First-principles data

When a vanadium dopant on a hafnium site in trigonal ZrHfS2Se2 (space group P-3m1, trigonal) (substituted fraction x = 1/4) is calculated with r2SCAN+D3(BJ) (remark: doubtful: the moment doesn't fit the electron count, so bands are partly filled on this k-mesh), the calculated E_gap (HOMO-LUMO) is 0.000 eV and the calculated largest gap near E_F is 0.257 eV.
When the (10-10) facet of rhombohedral NbHfC2 (space group R-3m, rhombohedral) (film thickness 3.7 Å) is calculated with DFT-PBEsol, the surface formation energy is 3.14 J/m^2.
When the (100) facet of monoclinic Ti5ZrN6 (space group C2/m, monoclinic) (film thickness 6.4 Å) is calculated with DFT-PBEsol, the mean nearest-neighbour distance is 2.079 angstrom, the separation of the film's two opposite outermost atomic planes is 4.517 angstrom and the shortest interatomic contact is 2.015 angstrom.
When In substituting for Ti in TiO2 (space group I4/mmm) (12.5% In) is calculated with DFT (LDA) (remark: doubtful: the moment doesn't fit the electron count, so bands are partly filled on this k-mesh), the net spin magnetisation per cell is 0.896 μ_B and the largest local magnetic moment (spin contribution) is 0.120 μ_B.
We ran PET-OMAD-S (machine-learned potential) on a nitrogen dopant on a carbon site (site 4 of 5) in rhombohedral ordered Sn0.2Si0.8C (space group R3m, rhombohedral) (substituted fraction x = 1/15) and found that its substitutional energy is -1.04 eV.
When orthorhombic In3AsSbP (space group Cmc21, orthorhombic) is calculated with DFT-PBE, the average distance between P and its 6 nearest neighbours is 2.844 angstrom.
We ran MACE-MPA-0 (machine-learned potential) on TiWSi4 (space group F222) and found that its volume is 13.7 Å³ per atom.
When Si2GeO6 (space group C2) is calculated with DFT (r2SCAN), the ΔE_f is -2.62 eV atom⁻¹.
We ran GLLB-SC on PbSnBr4 (space group C2/m) and found that its average electron effective mass is 0.51 m0.
We ran HSE06@PBE on hafnon (hafnium(IV) silicate) and found that its calculated min. direct gap is 7.721 eV.
When the (010) facet of monoclinic ordered Sn0.5Ge0.5Te (space group Cm, monoclinic) (film thickness 4.3 Å) is calculated with hybrid DFT (HSE06), the calculated min. direct gap is 1.042 eV.
When tetragonal ordered Ga0.5Sc0.5N (space group P4/mmm, tetragonal) is calculated with DFT-PBE, the volume is 10.8 Å³ per atom.
We ran Stillinger-Weber (force field) on Cd3Hg2SeTe4 (space group I-4m2) (remark: without LO-TO splitting) and found that its highest optical phonon frequency at Γ is 237 cm⁻¹.
We ran DFT-PBE on the (0001) facet of trigonal Ga3Ni2 (space group P-3m1, trigonal) (film thickness 9.9 Å) and found that its mean nearest-neighbour distance is 2.448 angstrom, its separation of the film's two opposite outermost atomic planes is 8.335 angstrom and its shortest interatomic contact is 2.430 angstrom.
We ran EAM (force field) on monoclinic Pd2Pt3 (space group C2/m, monoclinic) and found that its volume is 14.8 Å³ per atom.
We ran DFT-PBE on the (100) surface of Ga4AlSb5 (space group Imm2) (4.4 Å film) and found that its surface formation energy is 0.39 J/m^2.
When cubic W3In (space group Fm-3m, cubic) is calculated with PET-MAD-S 1.6 (machine-learned potential), the volume is 16.9 Å³ per atom.
We ran MACE-MPA-0 (machine-learned potential) on Co4HfZrSi3Ge (space group Amm2) and found that its ΔE_f is -0.70 eV atom⁻¹.
We ran DFT (r2SCAN) on a neutral vacant nitrogen site (next to 3 Si) in rhombohedral Zr3Si3N8 (space group R3, rhombohedral) (supercell size: 28 atoms) and found that its net spin magnetisation per cell is 1 μ_B and its largest local magnetic moment (spin contribution) is 0.084 μ_B.
We ran PET-OMat-S+D3(BJ) (machine-learned potential) on Sn4Se3S5 (space group Cm) and found that its incompressibility is 35 GPa.
When the (10-10) facet of wurtzite aluminum monophosphide (film thickness 6.7 Å) is calculated with SevenNet-l3i5+D3(BJ) (machine-learned potential), the surface formation energy is 1.07 J/m^2.
When Ca2MnFeSi2 (space group P-4m2) is calculated with DFT-PBE, the DOS within ~0.4 eV of E_F is 0.657 states/eV per atom, the spin polarisation in the vicinity of the Fermi level is -22.03 % and the largest local magnetic moment (spin contribution) is 2.201 μ_B.
We ran DFT-PBE on the (100) facet of tetragonal zirconium(IV) oxide (ZrO2) (space group P42/nmc, tetragonal) (film thickness 5.4 Å) and found that its ionization energy is 4.68 eV.
When a phosphorus dopant on a tellurium site in trigonal ReNbS3Te (space group P3m1, trigonal) (substituted fraction x = 1/4) is calculated with PET-MAD-S 1.6 (machine-learned potential) (remark: doubtful: it includes the strain energy of another functional's geometry), the substitutional energy is -1.52 eV.
We ran DFT (LDA) on a film, in (111) orientation, of elemental rhodium (Rh) (thickness: approx. 11 Å) and found that its work function φ is 5.57 eV.
We ran PW91 on zinc-blende Si0.5Ge0.5 (space group F-43m, cubic) and found that its volume is 22.0 Å³ per atom.
When a film, in (110) orientation, of BiNa (approximately 12 Å thick, {100} in cubic notation, with lithium replacing the outermost sodium) is calculated with PBE+rVV10L, the work function φ is 4.10 eV.
We ran MACE-MPA-0 (machine-learned potential) on the (11-20) facet of trigonal Ga3PAsSb (space group P3m1, trigonal) (film thickness 8.1 Å) and found that its surface formation energy is 0.46 J/m^2.
When rhombohedral AlInO3 (space group R3c, rhombohedral) is calculated with DFT-PBEsol, the average electron effective mass is 0.29 m0.
We ran DFT (r2SCAN) on a neutral tantalum-on-cobalt antisite (site 2 of 2) in hexagonal Co6WTa (space group P-6m2, hexagonal) (24-atom supercell, elemental reference states) (remark: doubtful: it includes the strain energy of another functional's geometry) and found that its defect formation energy is 1.59 eV.
We ran DFT (r2SCAN) on the (110) facet of tetragonal ordered W0.2Mo0.8 (space group I4/m, tetragonal) (film thickness 9.9 Å) (remark: doubtful: it includes the strain energy of another functional's geometry) and found that its surface formation energy is 3.32 J/m^2.
We ran revPBE+D3 on an isolated sheet of rhombohedral BiSbSTe2 (space group R3m, rhombohedral) (2 monolayers) (remark: doubtful) and found that its conduction band minimum below the vacuum level is 5.69 eV.